DFT results

## MnTa4C2S4 (space group R-3m, no. 166)
r²SCAN+rVV10 results
formation energy: -1.0 eV atom⁻¹

## CuGaOSe (space group P21/c, no. 14)
HSE06 hybrid DFT results
calculated minimum vertical gap between the valence and conduction bands: 1.32 eV
calculated E_g^SOC: 1.28 eV

## AgCu2SbSe4 (space group I-4), (110) surface
r²SCAN+rVV10 results
E_surf: 0.4 J m⁻²

## Ca2IrO5 (space group Pnma, no. 62)
HSE06 hybrid DFT results
calculated band gap: 1.9 eV